amorphous Si3N4 with 4.3 NH2 and 4.3 NH per nm², tetrakis(dimethylamido)hafnium adsorbed on a full inhibitor layer of methanesulfonic acid (bound by MeSO3H + NH2* → CH3SO3* + NH3; 3.4 per nm²), less one molecule per cell,, 1.16 nm² cell | transition-state theory on ωB97M-V//r2SCAN+rVV10 (remark: not checked against measurements; one patch of a glass that a learned potential made; the slab has a lower form; with estimated vibrations) | decadic logarithm of the molecular desorption rate constant in s⁻¹ at 150 °C: 12.1
a-SiO2 (4.1 OH/nm²), Si2Cl6 adsorbed on a full inhibitor layer of (dimethylamino)trimethylsilane (bound by SiMe3(NMe2) + H* → SiC3H9* + C2H7N; 2.8 per nm²), less one molecule per cell,, 1.45 nm² cell | transition-state theory on r2SCAN+rVV10 (remark: not checked against measurements; one patch of a glass that a learned potential made; the slab has a lower form; with estimated vibrations) | decadic logarithm of the molecular desorption rate constant in s⁻¹ at 250 °C: 12.8
clean molybdenum (110) surface, trimethylgallium adsorbed on a full inhibitor layer of butanethiol (bound by BuSH → C4H9S* + ½ H2; 5.9 per nm²), less one molecule per cell,, 1.54 nm² cell | transition-state theory on optB88-vdW//r2SCAN+rVV10 (remark: not checked against measurements; with estimated vibrations) | decadic logarithm of the molecular desorption rate constant in s⁻¹ at 150 °C: 10.9 | decadic logarithm of the molecular desorption rate constant in s⁻¹ at 250 °C: 11.9 | decadic logarithm of the molecular desorption rate constant in s⁻¹ at 350 °C: 12.6
amorphous Al2O3 with 7.2 OH per nm², H2 adsorbed on a full inhibitor layer of (diethylamino)trimethylsilane (bound by SiMe3(NEt2) + H* → SiC3H9* + C4H11N; 2.7 per nm²), 1.11 nm² cell | transition-state theory on rev-vdW-DF2//r2SCAN+rVV10 (remark: r2SCAN+rVV10 missed its lab check on layers' densities and losses; one patch of a glass that a learned potential made; the slab has a lower form) | decadic logarithm of the molecular desorption rate constant in s⁻¹ at 350 °C: 13.1 | decadic logarithm of the molecular desorption rate constant in s⁻¹ at 450 °C: 13.0
clean tungsten (110) surface, tetrakis(ethylmethylamido)hafnium adsorbed on a full inhibitor layer of ethanol (bound by EtOH → C2H5O* + ½ H2; 6.7 per nm²), less one molecule per cell,, 1.48 nm² cell | transition-state theory on optB88-vdW//r2SCAN+rVV10 (remark: not checked against measurements; the reference layer relaxed to a lower form; with estimated vibrations) | decadic logarithm of the molecular desorption rate constant in s⁻¹ at 150 °C: 9.1 | decadic logarithm of the molecular desorption rate constant in s⁻¹ at 250 °C: 11.3 | decadic logarithm of the molecular desorption rate constant in s⁻¹ at 350 °C: 12.7
Si(100) (2×1) reconstructed surface with every dimer atom capped by one H, Si2H6 adsorbed, 1.18 nm² cell | transition-state theory on optB88-vdW//r2SCAN+rVV10 (remark: not checked against measurements) | decadic logarithm of the molecular desorption rate constant in s⁻¹ at 150 °C: 11.4 | decadic logarithm of the molecular desorption rate constant in s⁻¹ at 250 °C: 12.2 | decadic logarithm of the molecular desorption rate constant in s⁻¹ at 350 °C: 12.7 | decadic logarithm of the molecular desorption rate constant in s⁻¹ at 450 °C: 13.1
bare Cu(111), tetrakis(dimethylamido)hafnium adsorbed on a full inhibitor layer of benzotriazole (bound by benzotriazole → C6H4N3* + ½ H2; 4.7 per nm²), less one molecule per cell,, 1.48 nm² cell | transition-state theory on r2SCAN+rVV10 (remark: not checked against measurements; with estimated vibrations) | decadic logarithm of the molecular desorption rate constant in s⁻¹ at 150 °C: 12.6
clean ruthenium (0001) surface, tetrakis(tert-butoxo)hafnium adsorbed on a full inhibitor layer of butylphosphonic acid (bound by BuPO3H2 → PC4H10O3* + ½ H2; 5.7 per nm²), 1.57 nm² cell | transition-state theory on optB88-vdW//r2SCAN+rVV10 (remark: not checked against measurements; the reference layer relaxed to a lower form; with estimated vibrations) | decadic logarithm of the molecular desorption rate constant in s⁻¹ at 150 °C: 7.7 | decadic logarithm of the molecular desorption rate constant in s⁻¹ at 250 °C: 10.3 | decadic logarithm of the molecular desorption rate constant in s⁻¹ at 350 °C: 11.9
bare TiN(100), (benzene)(1,3-cyclohexadiene)ruthenium adsorbed on a full inhibitor layer of acetic acid (bound by AcOH → C2H3O2* + ½ H2; 5.6 per nm²), 1.78 nm² cell | transition-state theory on optB88-vdW//r2SCAN+rVV10 (remark: not checked against measurements; with estimated vibrations) | decadic logarithm of the molecular desorption rate constant in s⁻¹ at 150 °C: 11.0 | decadic logarithm of the molecular desorption rate constant in s⁻¹ at 250 °C: 12.4
a-HfO2 (6.7 OH/nm²), HfI4 adsorbed on a full inhibitor layer of trimethoxy(propyl)silane (bound by Si(nPr)(OMe)3 + H* → SiC5H13O2* + CH4O; 2.5 per nm²), 1.19 nm² cell | transition-state theory on HSE06-D3(BJ)//r2SCAN+rVV10 (remark: not checked against measurements; one patch of a glass that a learned potential made; with estimated vibrations) | decadic logarithm of the molecular desorption rate constant in s⁻¹ at 150 °C: 9.8 | decadic logarithm of the molecular desorption rate constant in s⁻¹ at 250 °C: 11.4 | decadic logarithm of the molecular desorption rate constant in s⁻¹ at 350 °C: 12.4